Computed values

At the r²SCAN molecular dynamics level, the O PKA in Si$_{2}$N$_{2}$O (sinoite structure with c < b < a, coordination 2 Si, 200-atom supercell at 0 K, recoil ≈3° away from [001], 79° from the nearest bond vector, path missing the O atom 4.8 Å ahead by 0.2 Å, one trajectory with a 17.2 eV recoil) (remark: may be off, as a trajectory didn't conserve energy well) shows a minimum O–Si distance reached in the cell of 1.50 Å and a minimum Si–Si distance reached in the cell of 2.29 Å.